Relaxed structures from a DFT study of C on O's site next to Ti on Hf's site in HfO2 (P21/c); on the O site with 4 Hf at a mean 2.20 Å

They can include metastable forms, forms that only their symmetry keeps from distorting, and reference structures, such as a clean host or a free molecule. Many lattices were held, and may come from another functional. Learned potentials proposed many of the starting structures, and made any amorphous part.

A supercell with the defect (1 C, 47 Hf, 95 O and 1 Ti atoms, charge -1, net moment 1 μB), relaxed in HSE06:
144
Lattice="-4.2489 10.3633 -5.2169 4.2489 10.3633 5.2169 11.0918 -5.1816 -5.2374" pbc="T T T"
Ti 7.78 5.45 -8.94
O 6.207 6.49 -7.987
O 6.632 3.821 -7.674
O 6.651 9.019 -7.731
O 8.483 0.872 -7.047
O 8.474 6.037 -7.015
O 3.376 6.071 -7.043
O 8.484 11.236 -7.048
Hf 5.11 4.966 -6.771
Hf 5.086 10.141 -6.76
Hf 7.302 2.373 -6.318
Hf 7.317 7.538 -6.337
Hf 2.189 7.553 -6.304
O -1.142 8.597 -6.064
O 9.016 -1.712 -6.035
O 9.028 3.446 -6.034
O 3.908 3.477 -6.016
O 3.905 8.647 -6.025
O 9.028 8.643 -6.038
O 10.822 -3.87 -5.387
O 10.849 1.257 -5.354
O 5.745 6.444 -5.356
O 10.857 11.617 -5.355
O 5.739 1.257 -5.343
O 0.633 6.433 -5.332
O 10.855 6.439 -5.349
O 0.618 11.617 -5.336
O 5.731 11.624 -5.349
O 6.216 3.929 -5.092
O 1.115 9.114 -5.103
O 6.217 9.114 -5.122
O 8.049 1.718 -4.42
O 2.942 6.896 -4.423
O 8.045 6.905 -4.426
O -2.215 12.057 -4.402
O 2.931 12.082 -4.424
O 8.046 12.081 -4.446
Hf 9.786 -2.399 -4.154
Hf 9.766 2.806 -4.15
Hf 4.658 7.992 -4.151
Hf 9.765 7.988 -4.154
Hf 4.652 2.813 -4.142
Hf -0.486 8.016 -4.14
Hf -0.481 13.161 -4.131
Hf 4.652 13.17 -4.147
Hf 9.792 13.225 -4.132
Hf 6.882 0.213 -3.702
Hf 11.984 0.215 -3.714
Hf 1.752 5.404 -3.695
Hf 6.874 5.402 -3.703
Hf 11.985 5.395 -3.71
Hf 1.755 10.578 -3.695
Hf 6.883 10.591 -3.716
Hf 11.984 10.592 -3.72
Hf 6.872 15.767 -3.696
O 8.593 -0.879 -3.422
O 3.466 4.303 -3.402
O 8.589 4.311 -3.424
O -1.646 9.535 -3.413
O 3.477 9.492 -3.419
O 8.592 9.492 -3.426
O 3.477 14.672 -3.424
O 8.557 14.661 -3.399
O 5.314 1.336 -2.733
O 10.424 1.33 -2.741
O 0.19 6.525 -2.729
O 5.307 6.515 -2.735
O 10.415 6.513 -2.74
O 0.195 11.702 -2.723
O 5.311 11.698 -2.738
O 10.428 11.686 -2.739
O 5.303 16.881 -2.73
O 5.789 -1.337 -2.509
O 0.666 3.842 -2.495
O 5.778 3.849 -2.491
O 10.894 3.845 -2.51
O 0.665 9.033 -2.501
O 5.785 9.025 -2.51
O 10.899 9.024 -2.514
O 0.664 14.207 -2.497
O 5.779 14.212 -2.502
O 2.518 0.877 -1.83
O 7.614 0.867 -1.815
O 2.495 6.054 -1.811
O 7.615 6.05 -1.815
O 12.724 6.058 -1.832
O 2.504 11.234 -1.813
O 7.62 11.24 -1.825
O 2.496 16.389 -1.814
Hf 4.222 -0.22 -1.539
Hf -0.897 4.962 -1.527
Hf 4.207 4.956 -1.524
Hf 9.335 4.964 -1.538
Hf -0.926 10.149 -1.538
Hf 4.223 10.147 -1.54
Hf 9.339 10.151 -1.546
Hf -0.889 15.335 -1.521
Hf 4.211 15.332 -1.531
Hf 1.315 2.349 -1.085
Hf 6.436 2.372 -1.088
Hf 11.567 2.372 -1.089
Hf 1.316 7.562 -1.089
Hf 6.44 7.555 -1.095
Hf 11.557 7.557 -1.098
Hf 1.323 12.733 -1.083
Hf 6.449 12.745 -1.094
Hf 1.319 17.955 -1.097
O 3.03 3.455 -0.789
O 8.152 3.462 -0.814
O 13.261 3.479 -0.818
O 3.041 8.646 -0.811
O 8.158 8.642 -0.819
O 3.047 13.815 -0.809
O 4.875 6.435 -0.125
O 9.984 6.441 -0.128
O 4.88 11.619 -0.13
O 0.241 3.934 0.114
O 5.339 3.918 0.116
O 10.459 3.931 0.102
O 0.239 9.103 0.117
O 5.353 9.107 0.094
O 10.464 9.109 0.097
O 0.243 14.288 0.115
O 5.351 14.287 0.112
C 0.39 19.603 0.223
O 2.067 6.897 0.792
O 7.179 6.905 0.795
O 12.296 6.899 0.782
O 2.073 12.078 0.798
O 7.187 12.084 0.783
O 2.071 17.275 0.799
Hf 3.782 7.991 1.072
Hf 8.9 7.99 1.068
Hf 3.787 13.171 1.078
Hf 6.007 5.396 1.526
Hf 6.011 10.581 1.51
O 2.604 4.303 1.81
O 2.604 9.484 1.807
O 7.732 9.499 1.784
O 2.613 14.676 1.799
O 4.435 6.516 2.481
O 4.453 11.695 2.478
O 4.917 9.029 2.685
Hf 3.357 10.149 3.703
